DFT results

At the DFT (PBEsol) level, SrCrO4 (I41/amd) (on the lattice of CaCrO4) shows an εs of 6.7.